Crystal	Space group	Functional	Conduction-band effective mass [m_e]
orthorhombic Pb$_{5}$Cu$_{2}$(CO$_{3}$)(SO$_{4}$)$_{3}$(OH)$_{6}$	Pmn2$_{1}$, orthorhombic	r²SCAN+rVV10	19.00
C18H16ClNO	P21	r²SCAN+rVV10	2.40
monoclinic ScAg$_{2}$LiF$_{6}$	P2$_{1}$/c, monoclinic	DFT-r2SCAN	0.54
alpha-CuMoO4	P-1	DFT-r2SCAN	11.00
rhombohedral NbIr$_{3}$Ba$_{4}$O$_{12}$	R$\bar{3}$m, rhombohedral	DFT-r2SCAN	0.71
tetragonal C$_{16}$H$_{8}$O$_{10}$V$_{2}$	I4$_{1}$22, tetragonal	r²SCAN+rVV10	8.10
orthorhombic PdF$_{4}$ (palladium tetrafluoride)	P2$_{1}$2$_{1}$2$_{1}$, orthorhombic	DFT-r2SCAN	7.60
monoclinic Mg(ClO$_{4}$)$_{2}$ (magnesium perchlorate)	P2$_{1}$/c, monoclinic	DFT-r2SCAN	0.69
ordered Rb₁.₅K₀.₅OsO₄	P3̄m1	DFT-r2SCAN	11.00
β-stannous fluoride	-	DFT-r2SCAN	0.73
Li3Pm2ErSe6	C2/m	DFT-r2SCAN	0.45
orthorhombic Rb$_{2}$GeAs$_{2}$	Ibam, orthorhombic	r²SCAN+rVV10	1.20
triclinic C$_{8}$H$_{7}$N$_{5}$O$_{2}$	P$\bar{1}$, triclinic	r²SCAN+rVV10	8.00
monoclinic YErLi$_{2}$Se$_{4}$	P2/m, monoclinic	DFT-r2SCAN	0.48
C13H13ClN2O	P-1	r²SCAN+rVV10	5.10
cubic Na$_{3}$SeF	Pm$\bar{3}$m, cubic	DFT-r2SCAN	0.30